First-principles data

With CHGNet 0.3.0 (machine-learned potential), we obtain for monoclinic tungsten diarsenide in C2/m, No. 12 a volume of 17.5 Å³ per atom.
Calculations on MgCdZn2O4 in P1 with PBEsol yield a volume of 12.8 Å³ per atom.
Calculations on rhombohedral lutetium orthoaluminate in R3c, No. 161 with MACE-MPA-0 (machine-learned potential) yield a volume of 10.2 Å³ per atom.
Calculations on monoclinic Ga₆PNAs₄ in Cm, No. 8 with GFN1-xTB (tight binding) yield a volume of 21.7 Å³ per atom.